Simulation summary

Compound & Case & Theory & Remark & Bond dissociation energy at 0 K [eV] \\
\hline
the gas-phase dissociation GeF2(NH2)2 → GeF2(NH2) + NH2 & - & B2GP-PLYP-D3(BJ)//ωB97X-D3(BJ) & not checked against measurements & 3.82 \\
gas-phase dissociation Si(OMe)2(OEt) → Si(OMe)(OEt) + OCH3 & - & r2SCAN-D4//ωB97X-D3(BJ) & not checked against measurements & 2.89 \\
gas-phase dissociation dmp → CH2NMe2 + C2H4 & parent molecule: 3-dimethylaminopropyl radical & CCSD(T)//ωB97X-D3(BJ) & not checked against measurements & 0.61 \\
the gas-phase dissociation BEt2 → BEt + C2H5 & - & B2GP-PLYP-D3(BJ)//ωB97X-D3(BJ) & not checked against measurements & 3.11 \\
loss of H$_{2}$O from NiCl$_{2}$(OH$_{2}$) to give NiCl$_{2}$ in the gas phase & - & B2GP-PLYP-D3(BJ)//ωB97X-D3(BJ) & not checked against measurements & 0.80 \\
Br atom loss from gaseous BHBr to form BH & - & B2GP-PLYP-D3(BJ)//ωB97X-D3(BJ) & not checked against measurements & 3.71 \\
gas-phase dissociation CoCp(CO)(NH3) → CoCp(NH3) + CO & - & B2GP-PLYP-D3(BJ)//ωB97X-D3(BJ) & not checked against measurements; a ground state's spin is unsure; spin-contaminated & 0.54 \\
gas-phase dissociation TiCpF2 → TiF2 + Cp & - & ωB97M-V//ωB97X-D3(BJ) & not checked against measurements & 4.11 \\
F atom loss from gaseous ClO$_{3}$F to form ClO$_{3}$ & - & B2GP-PLYP-D3(BJ)//ωB97X-D3(BJ) & not checked against measurements & 2.58 \\
gas-phase dissociation Fe(OH)(Me-amd) → Fe(OH) + Me-amd & Me-amd: N,N'-dimethylacetamidinato & ωB97M-V//ωB97X-D3(BJ) & not checked against measurements; a ground state's spin is unsure & 4.18 \\
gas-phase dissociation SeH(iPr) → Se(iPr) + H & - & PBE0-D3(BJ)//ωB97X-D3(BJ) & not checked against measurements & 3.14 \\
loss of OH from FeO(OH) to give FeO in the gas phase & - & PBE0-D3(BJ)//ωB97X-D3(BJ) & not checked against measurements; the double hybrid and the other functionals disagree; a ground state's spin is unsure & 3.75 \\
Cl atom loss from gaseous GeH$_{2}$FCl to form GeH$_{2}$F & - & r2SCAN-D4//ωB97X-D3(BJ) & not checked against measurements & 4.15 \\
gas-phase dissociation Ru(allyl)Cl(CO) → Ru(allyl)Cl + CO & - & PBE0-D3(BJ)//ωB97X-D3(BJ) & not checked against measurements & 2.09 \\
the gas-phase dissociation TaMeCl → TaMe + Cl & - & B2GP-PLYP-D3(BJ)//ωB97X-D3(BJ) & not checked against measurements; a ground state's spin is unsure & 4.79 \\
the gas-phase dissociation RuCl3(OH) → RuCl3 + OH & - & PBE0-D3(BJ)//ωB97X-D3(BJ) & not checked against measurements & 2.51 \\